First-principles data

Task: estimate the rev-vdW-DF2 result for the reaction SiH3CH3* → CH3* + SiH3* on Si-terminated TaSi2(10-12) precovered with 7.9 Br per nm² (1.53 nm² cell) (remark: this method missed its lab check on clean surfaces' barriers; the layer has a lower arrangement that the search missed; the surface itself rearranges; the layer rearranges into a higher form than its reference, and a lower one may exist; may include a further rebuilding of the surface).
Answer: energy of the activated complex relative to the reactant in the gas phase 3.64 eV

Task: estimate the optB88-vdW//rev-vdW-DF2 result for *SiH3N(CH3)2 decomposition to *N(CH3)2 + *SiH3 over the Si-terminated (110) facet of Mo3Si already covered by 16.3 O adatoms per nm² (1.35 nm² of surface per periodic cell) (remark: the same calculation in rev-vdW-DF2 missed its lab check on clean surfaces' barriers; the barrier may be too high, as the path starts above the reactants' lowest state; the surface itself rearranges; counts from the reactant's rearranged layer; the top may be too high, as its layer is in a higher form than the reactant's; the search may have missed a lower arrangement of the layer; may include a further rebuilding of the surface; any barrier to entering the layer is left out).
Answer: energy of the activated complex relative to the reactant in the gas phase -0.03 eV

Q: What does r²SCAN+rVV10//rev-vdW-DF2 give for the reaction RhCp(CO)2* → Rh(cyclo[CCHCHCHCH])(CO)2* + H* on Rh(100) (remark: the same calculation in rev-vdW-DF2 missed its lab check)?
A: The energy of the activated complex relative to the reactant in the gas phase is -4.28 eV.

Task: estimate the optB88-vdW//rev-vdW-DF2 result for the reaction H2O* → OH* + H* on Ir(111) precovered with 1.9 hfac per nm² (1.61 nm² cell, hfac: hexafluoroacetylacetonate) (remark: the same calculation in rev-vdW-DF2 missed its lab check on clean surfaces' barriers; the layer rearranges into a higher form than its reference, and a lower one may exist; any barrier to entering the layer is left out).
Answer: energy of the activated complex relative to the reactant in the gas phase 0.23 eV

Q: What does RPBE//rev-vdW-DF2 give for the reaction SiH3CH3* → SiH2CH3* + H* on Co/Si-terminated CoSi(100) precovered with 2.6 acac per nm² (1.56 nm² cell, acac: acetylacetonate) (remark: any barrier to entering the layer is left out; the top lies below the separated reactants or products)?
A: The energy of the activated complex relative to the reactant in the gas phase is 0.37 eV.

Task: estimate the RPBE//rev-vdW-DF2 result for the reaction Al(CH3CH(CH2)CH3)3* → Al(CH3CH(CH2)CH3)2* + CH3CH(CH2)CH3* on Al-terminated RuAl(100) precovered with 6.2 CO per nm² (1.61 nm² cell) (remark: the barrier may be far too high, as the path may not begin at the reactant's lowest pose; the layer rearranges into a higher form than its reference, and a lower one may exist; any barrier to entering the layer is left out; only an estimate, as no saddle converged).
Answer: energy of the activated complex relative to the reactant in the gas phase 2.82 eV

Q: What does rev-vdW-DF2 give for the reaction Si3H8* → SiH3SiH2* + SiH3* on Si-terminated NiSi2(111) precovered with 7.8 CO per nm² (1.15 nm² cell) (remark: this method missed its lab check on clean surfaces' barriers; the layer has a lower arrangement that the search missed; counts from the reactant's rearranged layer; the top may be too high, as its layer is in a higher form than the reactant's; the layer is metastable; only an estimate, as no saddle converged)?
A: The energy of the activated complex relative to the reactant in the gas phase is 0.96 eV and the ΔΔE_TS (covered − clean, each vs. gas phase) is 0.65 eV.

Task: estimate the rev-vdW-DF2 result for the reaction Pt(CH3)3(Cp)* → Pt(CH3)3* + (Cp)* on Si-terminated PtSi(011) (axes b < a < c) precovered with 2.5 H per nm² (1.58 nm² of surface per periodic cell) (remark: this method missed its lab check on clean surfaces' barriers; the path may rise further; any barrier to entering the layer is left out; only an estimate, as no saddle converged).
Answer: energy of the activated complex relative to the reactant in the gas phase -0.46 eV

Q: What does RPBE//rev-vdW-DF2 give for H transfer from adsorbed Si3H8 to the surface, leaving adsorbed SiH3SiH2SiH2, on Si-terminated C54-TiSi2(111) already bearing 3.7 N(CH3)2 per square nanometer (1.36 nm² of surface per periodic cell) (remark: the surface itself rearranges; the layer rearranges into a higher form than its reference, and a lower one may exist; any barrier to entering the layer is left out)?
A: The energy of the activated complex relative to the reactant in the gas phase is 2.07 eV.

Q: What does optB88-vdW//rev-vdW-DF2 give for SiH3CH3* → SiH2CH3* + H* on Br-precovered, Si-terminated tetragonal MoSi2(112) (6.5 Br/nm²) (1.24 nm² of surface per periodic cell) (remark: the same calculation in rev-vdW-DF2 missed its lab check on clean surfaces' barriers; the layer has a lower arrangement that the search missed; the surface itself rearranges; the layer rearranges into a higher form than its reference, and a lower one may exist)?
A: The energy of the activated complex relative to the reactant in the gas phase is 0.91 eV.

Task: estimate the r²SCAN+rVV10//rev-vdW-DF2 result for BH3* → BH2* + H* on Ru(0001) precovered with 1.3 hfac nm⁻² (1.59 nm² cell, hfac: hexafluoroacetylacetonate) (remark: the same calculation in rev-vdW-DF2 missed its lab check on clean surfaces' barriers; any barrier to entering the layer is left out).
Answer: energy of the activated complex relative to the reactant in the gas phase -3.11 eV

Task: estimate the RPBE//rev-vdW-DF2 result for the reaction SiHCl3* → SiHCl2* + Cl* on Si-terminated IrSi(011) (axes b < a < c) precovered with 7.6 Si per nm² (1.57 nm² cell) (remark: the saddle is mainly another motion than the bond's breaking).
Answer: energy of the activated complex relative to the reactant in the gas phase 0.80 eV